Computed values

r²SCAN+rVV10 predicts that MnLiNaI3Br (P1, #1) has a magnetic moment of 0.71 Bohr magnetons per atom.

PET-OMAD-S (machine-learned potential) predicts that a neutral V(Al) center in AlCu3Te4 (I-42m, #121) (32-atom cell, μi = μi(pure element)) has a ΔEf of 2.34 eV.

DSH gives a neutral V(F) center in NiAgSO4F (P-1, #2) (32-atom supercell) a computed largest gap near EF of 2.577 eV, a computed energy of the lowest unoccupied state relative to the highest occupied state of 2.027 eV, a total magnetic moment per cell of 1 Bohr magnetons and a maximum site-projected spin moment of 1.943 Bohr magnetons.

r2SCAN predicts that a Ge(P) center (site 1 of 2) in alpha-phosphorus(V) nitride (C2/c, #15) (1-in-12 replacement) has a total magnetic moment per cell of 0.999 Bohr magnetons and a maximum site-projected spin moment of 0.196 Bohr magnetons.

HSE06 predicts that the (110) surface of Cs2RbScF6 (Fm-3m) (13.2 Å film) has a computed minimum direct band gap of 7.217 eV.

r2SCAN gives a neutral B(As) center in AlB2P2As (Cmc21, #36) (72-atom supercell) a largest host-atom relaxation distance of 0.395 angstrom.

r2SCAN predicts that a (110) slab of Au2ScMg (Fm-3m, #225) (thickness t = 9.3 Å) has an E_surf of 1.14 J/m2.

rVV10 gives Sb substituting for Se (site 1 of 3) in TaW3S2Se6 (P-6m2) (1 in 18) a substitution energy E_sub of 1.81 eV.